DFT results

Ta5Ru6Zn (#65)
functional: DFT-r2SCAN
mean interband ε2 from 800 to 2500 nm: 31

PtCu2Au (#47)
functional: DFT-r2SCAN
mean interband ε2 from 800 to 2500 nm: 24

Hf4PdAg (#123)
functional: DFT-r2SCAN
mean interband ε2 from 800 to 2500 nm: 34

PdCuAu6 (#123)
functional: DFT-r2SCAN
mean interband ε2 from 800 to 2500 nm: 12

hollandite KRu4O8
functional: DFT-r2SCAN
mean interband ε2 from 800 to 2500 nm: 8.6

Sc4Ru2PdGa (#166)
functional: DFT-r2SCAN
mean interband ε2 from 800 to 2500 nm: 47

Ba3Cu4As4 (#12)
functional: DFT-r2SCAN
mean interband ε2 from 800 to 2500 nm: 8.5

LaAg3Si2 (#12)
functional: DFT-r2SCAN
mean interband ε2 from 800 to 2500 nm: 29